crystal, space group, functional, remark, bulk modulus B_0 [GPa]
cubic intermetallic V6PtIn, "Pm-3, No. 200", GGA-PBEsol, -, 201
orthorhombic ordered AuTe0.5Se0.5, "Cmc21, No. 36", PET-MAD-S 1.6 (machine-learned potential), -, 32
Ba3InO, Pm-3m, GGA-PBEsol, -, 36
MgCdHg2Te4, P-42m, GGA-PBEsol, -, 40
orthorhombic intermetallic Zr2Pd4HgAu, "Cmmm, No. 65", HSE, -, 167
K2CdGeS4, C2, GGA-PBEsol, -, 26
cubic intermetallic MgTiRhIn, "F-43m, No. 216", PET-OMAD-S+D3(BJ) (machine-learned potential), -, 139
cubic intermetallic V2MoCr, "Fm-3m, No. 225", GGA-PBEsol, -, 238
orthorhombic intermetallic TiMo2Ni9, "Fmmm, No. 69", GGA-PBEsol, -, 244
cubic intermetallic Ir3PtSn8, "Pm-3m, No. 221", SevenNet-l3i5 (machine-learned potential), -, 103
Mg3GaN, Pm-3m, GGA-PBEsol, -, 78
rhombohedral TlSrBr3 (thallium strontium bromide), "R3c, No. 161", GGA-PBEsol, -, 20
orthorhombic intermetallic Y2PtAg, "Amm2, No. 38", HSEsol, -, 90
Ta3Nb3As3Sb2P, C2, PET-OMat-S (machine-learned potential), -, 156
TaCuGaAl, Pmmm, GGA-PBEsol, -, 159
monoclinic ZnCu2SiSTe3, "Cm, No. 8", PET-MAD-S 1.6 (machine-learned potential), -, 60
orthorhombic intermetallic HfIrCu, "Cmcm, No. 63", HSE, -, 188
orthorhombic intermetallic Sr2Ag, "Pnnm, No. 58", HISS, -, 17
TaPdZn2, P4/mmm, HSE, -, 154
cubic intermetallic TiIrHgAl, "F-43m, No. 216", PET-MAD-S 1.6 (machine-learned potential), -, 164
full-Heusler Ru2TiGe, -, GGA-PBEsol, -, 253
tetragonal Ba3Lu2O6 (barium lutetium oxide), "I4/mmm, No. 139", MACE-MPA-0 (machine-learned potential), -, 86
orthorhombic intermetallic AgAl, "Pmmn, No. 59", GGA-PBEsol, -, 107
monoclinic ordered In0.5Ga0.5S0.5Se0.5, "Pm, No. 6", rVV10, -, 31
tetragonal Ni4Ga3Ge (nickel gallium germanide), "P4/mmm, No. 123", r²SCAN, -, 169
InGa3PSb3, Amm2, GGA-PBEsol, -, 52
tetragonal intermetallic SrAg2Ga2, "I4/mmm, No. 139", PET-MAD-S 1.6 (machine-learned potential), doubtful: it relaxed to a cell whose proportions differ from the given one's by over 8%, 61
tetragonal LiCu2BiS4 (lithium copper bismuth sulfide), "I-42m, No. 121", HSE, -, 51
trigonal Ru3Si2 (ruthenium silicide), "P-3m1, No. 164", PET-OMAD-S (machine-learned potential), -, 218
orthorhombic intermetallic YNi4Sn, "Cmmm, No. 65", PET-OMat-S (machine-learned potential), -, 132
cubic Rb2SeI6, "Fm-3m, No. 225", GGA-PBEsol, -, 14
tetragonal intermetallic MoNi2Al, "P4/mmm, No. 123", HSE, -, 217